formula; space group; case; method; remark; result
AuCuI2; P3m1; (11-20) surface, 4.4 Å film; DFT (PBE); -; "average nearest-neighbour interatomic distance 2.569 Å; extent of the slab's atomic coordinates along the surface normal 2.744 Å; shortest interatomic distance 2.531 Å"
CoAl (001) surface; C2/m; 15.5-Å-thick slab; DFT (PBEsol); -; "average nearest-neighbour interatomic distance 2.445 Å; extent of the slab's atomic coordinates along the surface normal 14.06 Å; shortest interatomic distance 2.440 Å"
Cd2MgSe3 (100) surface; I-4m2; 6.4-Å-thick slab; DFT (PBEsol); -; "average nearest-neighbour interatomic distance 2.569 Å; extent of the slab's atomic coordinates along the surface normal 4.660 Å; shortest interatomic distance 2.509 Å"
Cd2SSe; R3m; (11-20) surface, 8.6 Å film; DFT (PBE); -; "average nearest-neighbour interatomic distance 2.538 Å; extent of the slab's atomic coordinates along the surface normal 7.041 Å; shortest interatomic distance 2.490 Å"
AlGaO3 (11-20) surface; R3c; 7.3-Å-thick slab; DFT-LDA; -; "average nearest-neighbour interatomic distance 1.834 Å; extent of the slab's atomic coordinates along the surface normal 6.764 Å; shortest interatomic distance 1.744 Å"
rock-salt ScSb (001) surface; -; 11.5-Å-thick slab; DFT-LDA; -; "average nearest-neighbour interatomic distance 2.838 Å; extent of the slab's atomic coordinates along the surface normal 8.891 Å; shortest interatomic distance 2.797 Å"
CuAu-type NaBi (110) surface; -; 9.7-Å-thick slab; DFT (PBE); -; "average nearest-neighbour interatomic distance 3.279 Å; extent of the slab's atomic coordinates along the surface normal 7.642 Å; shortest interatomic distance 3.183 Å"
LuZrAu4 (100) surface; C2/m; 17.8-Å-thick slab; DFT (PBE); -; "average nearest-neighbour interatomic distance 2.925 Å; extent of the slab's atomic coordinates along the surface normal 16.31 Å; shortest interatomic distance 2.859 Å"
MoPb2 (0001) surface; P6222; 10.1-Å-thick slab; DFT (PBEsol); -; "average nearest-neighbour interatomic distance 2.830 Å; extent of the slab's atomic coordinates along the surface normal 7.974 Å; shortest interatomic distance 2.712 Å"
layered LiCoO2; R-3m; (11-20) surface, 7.0 Å film; DFT (PBEsol); -; "average nearest-neighbour interatomic distance 1.896 Å; extent of the slab's atomic coordinates along the surface normal 5.484 Å; shortest interatomic distance 1.838 Å"
BiSbSTe2; R3m; isolated sheet, 1 layer thick; PBE+D3(BJ); -; "average nearest-neighbour interatomic distance 2.962 Å; thickness between the outermost atoms 6.969 Å; a 4.172 Å"
Ru3Ni (110) surface; Cmc21; 4.5-Å-thick slab; DFT (PBE); -; "average nearest-neighbour interatomic distance 2.458 Å; extent of the slab's atomic coordinates along the surface normal 3.008 Å; shortest interatomic distance 2.427 Å"
ordered MoS1.5Te0.5; Cm; isolated sheet, 1 layer thick; r²SCAN+D3(BJ); -; "average nearest-neighbour interatomic distance 2.448 Å; thickness between the outermost atoms 3.995 Å; a 3.260 Å; b lattice parameter 11.20 Å"
ordered Sn0.5Ge0.5Se; P21/m; isolated sheet, 1 layer thick; rev-vdW-DF2; -; "average nearest-neighbour interatomic distance 2.633 Å; thickness between the outermost atoms 8.421 Å; a 4.062 Å; b lattice parameter 4.421 Å"
Au (110) surface; Fm-3m; 10.1-Å-thick slab; DFT (PBEsol); -; "average nearest-neighbour interatomic distance 2.817 Å; extent of the slab's atomic coordinates along the surface normal 8.465 Å; shortest interatomic distance 2.806 Å"
PdNiSi2 (010) surface; Pmc21; 11.7-Å-thick slab; DFT (PBEsol); -; "average nearest-neighbour interatomic distance 2.325 Å; extent of the slab's atomic coordinates along the surface normal 10.51 Å; shortest interatomic distance 2.283 Å"
CdSnO3; -; (0001) film, about 15 Å thick (on the ordered crystal's own axes), with Zn for the outermost Cd; DFT-LDA; -; "average nearest-neighbour interatomic distance 2.029 Å; thickness between the outermost atoms 12.27 Å; substituent–host nearest-neighbor distance in the film 1.883 Å"
Hf2ZrSe3Te3; Cm; isolated sheet, 1 layer thick; PBE+D3(BJ); -; "average nearest-neighbour interatomic distance 2.739 Å; thickness between the outermost atoms 3.708 Å; a 3.782 Å; b lattice parameter 19.95 Å"
VSe2; P-3m1; sheet, 4 layers; PBE+D3(BJ); not the ground state; "average nearest-neighbour interatomic distance 2.473 Å; thickness between the outermost atoms 21.16 Å; mean interlayer d-spacing 5.993 Å"
ordered KCl0.5Br0.5 (110) surface; P4/mmm; 6.6-Å-thick slab; DFT (PBE); -; "average nearest-neighbour interatomic distance 3.196 Å; extent of the slab's atomic coordinates along the surface normal 3.486 Å; shortest interatomic distance 3.112 Å"
IrSbTe (100) surface; Pca21; 12.8-Å-thick slab; DFT (PBEsol); -; "average nearest-neighbour interatomic distance 2.596 Å; extent of the slab's atomic coordinates along the surface normal 11.21 Å; shortest interatomic distance 2.535 Å"
Mg2SnS3; P-3m1; (10-10) surface, 13.1 Å film; r2SCAN meta-GGA; -; "average nearest-neighbour interatomic distance 2.496 Å; extent of the slab's atomic coordinates along the surface normal 12.41 Å; shortest interatomic distance 2.313 Å"
Ge2SiC (11-20) surface; P3m1; 5.3-Å-thick slab; DFT (PBEsol); -; "average nearest-neighbour interatomic distance 2.013 Å; extent of the slab's atomic coordinates along the surface normal 4.649 Å; shortest interatomic distance 1.787 Å"
ordered Mg0.25Zn0.75O (11-20) surface; P3m1; 4.9-Å-thick slab; DFT (PBEsol); -; "average nearest-neighbour interatomic distance 1.901 Å; extent of the slab's atomic coordinates along the surface normal 3.292 Å; shortest interatomic distance 1.856 Å"
Ta2NbP3; Amm2; (010) surface, 9.9 Å film; DFT (PBEsol); doubtful: the cells may differ in a second way, such as a distortion that only some of them made, so their differences needn't come from the stated change; "average nearest-neighbour interatomic distance 2.501 Å; extent of the slab's atomic coordinates along the surface normal 8.771 Å; shortest interatomic distance 2.445 Å"
PtSn4 (001) surface; Ccce; 9.6-Å-thick slab; DFT-LDA; -; "average nearest-neighbour interatomic distance 2.665 Å; extent of the slab's atomic coordinates along the surface normal 8.425 Å; shortest interatomic distance 2.623 Å"
Fe3NiB2 (110) surface; Fmm2; 7.2-Å-thick slab; DFT (PBEsol); -; "average nearest-neighbour interatomic distance 2.029 Å; extent of the slab's atomic coordinates along the surface normal 6.357 Å; shortest interatomic distance 1.905 Å"
cinnabar HgTe (10-10) surface; P3121; 6.5-Å-thick slab; DFT (PBEsol); -; "average nearest-neighbour interatomic distance 2.740 Å; extent of the slab's atomic coordinates along the surface normal 4.329 Å; shortest interatomic distance 2.713 Å"
HfTiSe4; I41/amd; (110) surface, 9.3 Å film; DFT (PBEsol); -; "average nearest-neighbour interatomic distance 2.432 Å; extent of the slab's atomic coordinates along the surface normal 8.940 Å; shortest interatomic distance 2.333 Å"
CdBe4S3Se2 (11-20) surface; R3m; 5.4-Å-thick slab; r2SCAN meta-GGA; -; "average nearest-neighbour interatomic distance 2.115 Å; extent of the slab's atomic coordinates along the surface normal 4.515 Å; shortest interatomic distance 2.010 Å"
WPt3; I4/mmm; (100) surface, 5.9 Å film; DFT (PBE); -; "average nearest-neighbour interatomic distance 2.705 Å; extent of the slab's atomic coordinates along the surface normal 3.937 Å; shortest interatomic distance 2.699 Å"
HfCoSi; F-43m; (110) surface, 10.1 Å film; DFT (PBEsol); -; "average nearest-neighbour interatomic distance 2.383 Å; extent of the slab's atomic coordinates along the surface normal 8.102 Å; shortest interatomic distance 2.317 Å"